First-principles data

Calculations on Ba3ZnSb2O9 [P-3m1] with r²SCAN yield a closest Sb–O contact distance of 1.95 Å, a closest Zn–O contact distance of 2.12 Å and a closest Ba–O contact distance of 2.86 Å.
Calculations on Ba2Au3Zn2 [Cmcm] with r²SCAN yield an average Bader volume of Ba of 26.1 Å3, an average Bader volume of Au of 30.2 Å3 and an average Bader volume of Zn of 18.3 Å3.
Calculations on BaSrLaWO6 [P-1] with r2SCAN+U yield a stiffness matrix element C44 of 45.8 GPa, a stiffness matrix element C55 of 39.1 GPa, a stiffness matrix element C66 of 70.9 GPa, a stiffness matrix element C14 of 3.9 GPa, a stiffness matrix element C15 of 3.6 GPa and a stiffness matrix element C16 of 4.9 GPa.
Calculations on Ni2ZrGe [Cmcm] with HSE yield a calculated bandgap of 0.00 eV.
With r2SCAN+rVV10, we obtain for CmSb3S6 [P21/m] a closest Sb–S contact distance of 2.45 Å and a shortest Cm–S bond length of 2.83 Å.
Calculations on TiTe2 [P63mc] with r2SCAN+rVV10 yield an intraband plasma frequency of 2.60 eV, an RMS Fermi velocity of 3.91 ×10⁵ m/s, a λ × ρ0 of 31.3 ×10⁻¹⁶ Ω m², a lowest plasma frequency ωp of 0.75 eV, a maximum plasma frequency of 3.14 eV and a best-axis ρλ of 21.6 ×10⁻¹⁶ Ω m².
Calculations on Pd3CuZn6 [P21/m] with r²SCAN yield a Pd 4d PDOS at EF (states/eV/Pd atom) of 0.19, a Cu 3d PDOS at EF (states/eV/Cu atom) of 0.088 and a Zn 3d PDOS at EF (states/eV/Zn atom) of 0.007.
With r2SCAN+rVV10, we obtain for Au3TiTe4 [P-43m] an ε1 at 633 nm of 6.1 and an Im(ε) at 633 nm of 17.
Calculations on YMnF5 [C2/c] with r2SCAN+U yield a B0 of 88 GPa.
Calculations on Mg2Ru5B4 [Pbam] with r²SCAN yield an unscreened Drude ħω_p of 3.21 eV, a lowest of the three principal unscreened plasma energies of 2.44 eV, a solar absorptivity of the opaque material of 50 %, a visible light transmittance of a 10 nm film of 23 % and an absorptive part ε2 of the interband dielectric function averaged from 800 to 2500 nm of 18.
With r²SCAN, we obtain for CdSnGeO5 [C2/c] a Cd 4d electron count per atom (filled states) of 10, a centre of gravity of the occupied Cd 4d states with respect to the top of the valence band of -6.17 eV, a Sn 5s electron count per atom (filled states) of 0.6, a centre of gravity of the occupied Sn 5s states with respect to the top of the valence band of -6.48 eV, a Sn 5p electron count per atom (filled states) of 0.9 and a centre of gravity of the occupied Sn 5p states with respect to the top of the valence band of -3.82 eV.
With HSE, we obtain for Ag2Cr2TiS6 [P-31m] a calculated bandgap of 1.41 eV.
Calculations on Ba2NpO5 [C2/c] with r2SCAN shifted to the HSE06 gap yield a static refractive index n(0) of 1.93, a clamped-ion dielectric permittivity ε(∞) of 3.74, a RI at 589 nm of 1.97, a long-wavelength refractive-index anisotropy of 0.081, an optical anisotropy Δn (589 nm) of 0.080 and an Abbe value of 36.
With r2SCAN+rVV10 shifted to the HSE06 gap, we obtain for C15H11NO2 [P-1] a static refractive index n(0) of 1.82, a clamped-ion dielectric permittivity ε(∞) of 3.32, a RI at 589 nm of 1.88, a long-wavelength refractive-index anisotropy of 0.314, an optical anisotropy Δn (589 nm) of 0.354 and an Abbe value of 19.
With r²SCAN, we obtain for Sc2Pt4AlSn [Amm2] an average Bader volume of Sc of 10.3 Å3, an average Bader volume of Pt of 24.0 Å3, an average Bader volume of Al of 6.6 Å3 and an average Bader volume of Sn of 17.1 Å3.
With r2SCAN+U+rVV10, we obtain for CuBr2·4H2O [P21/c] a net spin moment of 0.00 Bohr magnetons per atom.
With r²SCAN, we obtain for Ni5SbAs [P4/mmm] a net spin moment of 0.07 Bohr magnetons per atom.
Calculations on EuB3O6 [C2/c] with r²SCAN yield a Eu 5d electron count per atom (filled states) of 1.1, a centre of gravity of the occupied Eu 5d states with respect to the top of the valence band of -3.49 eV, a Eu 4f electron count per atom (filled states) of 6.2, a centre of gravity of the occupied Eu 4f states with respect to the top of the valence band of -1.40 eV, a B 2p electron count per atom (filled states) of 1.1 and a centre of gravity of the occupied B 2p states with respect to the top of the valence band of -5.76 eV.
Calculations on Sc3Ir2Au [P4/mmm] with r²SCAN yield a N(EF) including spin-orbit coupling of 0.33 per eV per atom.
With r²SCAN, we obtain for HfZr2Cu3Al3 [Amm2] an intraband plasma frequency of 1.88 eV, an RMS Fermi velocity of 2.65 ×10⁵ m/s, a λ × ρ0 of 39.2 ×10⁻¹⁶ Ω m², a lowest plasma frequency ωp of 1.85 eV, a maximum plasma frequency of 1.94 eV and a best-axis ρλ of 38.1 ×10⁻¹⁶ Ω m².
With r2SCAN shifted to the HSE06 gap, we obtain for Ca2YRuO6 [P21/c] a static refractive index n(0) of 2.21, a clamped-ion dielectric permittivity ε(∞) of 4.90, a RI at 589 nm of 2.35, a long-wavelength refractive-index anisotropy of 0.047, an optical anisotropy Δn (589 nm) of 0.075 and a photon energy at which the direct absorption coefficient reaches 1 μm⁻¹ of 2.92 eV.
With r²SCAN, we obtain for Ni2CoSb [P4/mmm] a closest Co–Sb contact distance of 2.60 Å and a shortest Ni–Ni bond length of 2.60 Å.
Calculations on Sc2Pd4GeSi [Amm2] with r²SCAN yield an interband contribution to ε2 at 3 eV of 13 and an interband contribution to ε2 at 5 eV of 7.7.
With r²SCAN, we obtain for MgHfIn2 [P4/mmm] (remark: metallic, and in good metals electrons carry most of the heat) a B/G ratio of 1.62, a longitudinal elastic wave velocity (vl) of 4.19 km s⁻¹, a transverse elastic wave velocity vt of 2.44 km s⁻¹, a mean sound velocity vm of 2.71 km s⁻¹, a θD of 291 K and an amorphous limit of the lattice thermal conductivity of 0.66 W m⁻¹ K⁻¹.